Calculated properties

Q: What does DFT (PBEsol) give for V_Sb (q = 0) (site 1 of 6) in Ga₇PSb₆ (P1, #1) (28-atom simulation cell, with respect to the elemental phases)?
A: The energy of formation is 2.7 eV.

Q: What does r2SCAN meta-GGA give for PdCu₃Ga₃ (P6₃/m, #176)?
A: The V/N is 13 Å3/atom.

Task: estimate the HSE06 hybrid DFT result for Rh₄PdAl₅ (110) (P4/mmm, #123) (6.3 Å thick film) (remark: doubtful: it includes the strain energy of another functional's geometry).
Answer: surface energy 2.0 J/m2

Q: What does DFT (PBEsol) give for Cᵢ (q = 0) in Ba₄CaSn₃O₁₂ (Im3̄m, #229) (simulation box of 40 atoms)?
A: The average DOS within approximately ±0.4 eV of the Fermi level is 0.000 states/eV per atom.

Task: estimate the DFT (PBEsol) result for ordered AlAs₀.₆Sb₀.₄ (Cm, #8).
Answer: heat of formation -0.3 eV/atom

Q: What does vdW-DF2 give for Nb (111) (Fd3̄m, #227) (11.0 Å thick film)?
A: The calculated Eg is 0.0 eV.
In the lab, bulk Nb (Im-3m) shows a band gap of 0 eV (a metal, no gap).

Q: What does r2SCAN meta-GGA give for Zr₃C₂O (C2/m, #12)?
A: The heat of formation is -1.7 eV/atom.

Q: What does r²SCAN+SOC give for Zn_Cu (q = 0) (13-fold site) in TaCu₃Zn₂ (P4/mmm, #123) (simulation box of 24 atoms)?
A: The average DOS within approximately ±0.4 eV of the Fermi level is 0.367 states/eV per atom.

Task: estimate the DD-r²SCANH result for La₅GaTe₈ (I4̄, #82).
Answer: calculated largest spacing between adjacent energy levels near the Fermi level 1.600 eV and calculated energy of the lowest unoccupied state relative to the highest occupied state 1.600 eV

Q: What does AM05 give for the (101) surface of PtAuSn4 (P4/mmm) (3.8 Å film)?
A: The work function φ is 4.1 eV.

Q: What does r2SCAN meta-GGA give for Br_S (site 3 of 4) in TiSn₃S₈ (P3̄m1, #164) (1-in-24 replacement) (remark: doubtful: the moment doesn't fit the electron count, so bands are partly filled on this k-mesh)?
A: The net magnetic moment of the simulation cell (spin only) is 0.625 Bohr magnetons and the highest spin magnetic moment among all atomic sites is 0.093 Bohr magnetons.

Q: What does SevenNet-l3i5 (machine-learned potential) give for Mg_Li in Li₂LaAlO₄ (I4̄2m, #121) (1-in-8 replacement) (remark: doubtful: it relaxed to a cell whose proportions differ from the given one's by over 8%)?
A: The substitution energy is 1.7 eV.

Q: What does HSE06 hybrid DFT give for CoNi₄Cu₃ (112̄0) (P3m1, #156) (4.9 Å thick film)?
A: The average DOS within approximately ±0.2 eV of the Fermi level is 0.295 states/eV per atom, the spin polarisation near the Fermi level is 5.33 % and the highest spin magnetic moment among all atomic sites is 2.150 Bohr magnetons.

Task: estimate the MACE-MPA-0 (machine-learned potential) result for NbIr8 (I4/mmm).
Answer: heat of formation -0.2 eV/atom

Q: What does DFT (PBEsol) give for MnPdS₂ (112̄0) (R3̄m, #166) (9.3 Å thick film)?
A: The average DOS within approximately ±0.2 eV of the Fermi level is 0.540 states/eV per atom, the spin polarisation near the Fermi level is -20.55 % and the highest spin magnetic moment among all atomic sites is 2.318 Bohr magnetons.

Q: What does rVV10 give for a neutral B vacancy in MgB2F8 (C2/m) (33-atom cell, from the pure elements)?
A: The energy of formation is 13.1 eV.

Q: What does DFT-LDA give for CaSc₄Zn₅ (101) (P4/mmm, #123) (6.6 Å thick film)?
A: The work function φ is 3.5 eV.

Task: estimate the r2SCAN meta-GGA result for Au₂Sn₃ (R3̄c, #167).
Answer: V/N 25 Å3/atom

Q: What does DFT (PBEsol) give for Snᵢ (q = 0) in AuCu3-type LaSn₃ (Sn-rich environment, 32 atoms per supercell)?
A: The energy of formation is 1.7 eV.

Q: What does HSE06 hybrid DFT give for Fr₂TaOCl₅ (I4mm, #107)?
A: The a is 7.310 Å and the unit cell dimension c is 11.24 Å.

Task: estimate the r²SCAN+SOC result for SrAuZn₂Sn (100) (I4mm, #107) (6.7 Å thick film).
Answer: average DOS within approximately ±0.2 eV of the Fermi level 0.515 states/eV per atom

Q: What does DFT (PBEsol) give for a (10-10) film of Sc6MnAs2 (about 12 Å thick (on the ordered crystal's own axes))?
A: The a is 3.823 Å, the lattice parameter b is 7.212 Å, the mean nearest-neighbour (NN) spacing is 2.689 Å and the thickness between the outermost atoms is 10.82 Å.

Task: estimate the PBEsol+DMFT result for V_Ta (q = 0) in TaFe (Pm3̄m, #221) (simulation box of 32 atoms).
Answer: largest local d moment surviving at long times in the paramagnet 0.908 Bohr magnetons and largest instantaneous d-shell magnetic moment 1.879 Bohr magnetons

Q: What does r2SCAN meta-GGA give for WTi₃Mo₂C₆ (C2/m, #12)?
A: The a is 10.23 Å, the lattice parameter b is 3.055 Å, the unit cell dimension c is 8.666 Å, the density ρ is 8.040 g cm⁻³, the mean nearest-neighbour (NN) spacing is 2.149 Å and the β (conventional cell) is 115.6 °.